Calculated properties

vertical GeH/PtTeSe heterostructure of monolayers by r2SCAN+rVV10 → interface dipole potential step -0.105 eV
Fe2Ga3La3 [C2/m] by r2SCAN + SOC → Fe orbital moment for magnetization along [0.08 0 1] 0.050 μ_B, Fe orbital moment for magnetization along [1 0 −0.45] 0.043 μ_B
Eu2F2Te [I4/mmm] by r2SCAN + SOC → MAE density -3.01 MJ/m³, anisotropy energy E_ani -1.0 meV per magnetic atom
MoOs3 [P63/mmc] by DFT (r2SCAN) → abs(C_Q) for Os 147 MHz, position of the highest-frequency peak in the osmium NQR spectrum 74.0 MHz
AuSiTi [Pnma], gold-197 Mössbauer spectra by DFT (r2SCAN) → Mössbauer quadrupole splitting of gold -1.06 mm/s, V_zz at the Au nucleus -8.90 ×10²¹ V/m², Au-site field-gradient asymmetry parameter 0.87
Fe2ScZr [Fm-3m] by r2SCAN + SOC → iron orbital moment m_orb for S ∥ a 0.053 μ_B
AuNiRhSc [Pmmm] by DFT (r2SCAN) → abs(C_Q) for Au 163 MHz, position of the highest-frequency peak in the gold NQR spectrum 87.5 MHz
Fe2Se3V [P21/m] by DFT (r2SCAN) → antiferromagnetic transition temperature 472 K, paramagnetic Curie temperature θ_p -593 K, speed of the fastest magnons 34 km s⁻¹, lowest spin-wave speed c_min 0.84 km s⁻¹
F4La2Te [R-3m] by DFT (r2SCAN) → polaronic hole mass 3.1 m_e
CuIrZn2 [Pmmn], iridium-193 Mössbauer spectra by DFT (r2SCAN) → Mössbauer quadrupole splitting of iridium -0.87 mm/s, V_zz at the Ir nucleus -5.60 ×10²¹ V/m², Ir-site field-gradient asymmetry parameter 0.21
AlFe4V3 [Pmmm] by DFT (r2SCAN) → bulk/shear modulus ratio 1.12
hibonite (Al12CaO19), hole transport by HSE06 + SOC → Seebeck coefficient S at T = 900 K and doping concentration 1e+18 cm⁻³ 659 μV K⁻¹, Seebeck coefficient S at T = 900 K and doping concentration 1e+19 cm⁻³ 461 μV K⁻¹, Seebeck coefficient S at T = 900 K and doping concentration 1e+20 cm⁻³ 263 μV K⁻¹, Seebeck coefficient S at T = 900 K and doping concentration 1e+21 cm⁻³ 73 μV K⁻¹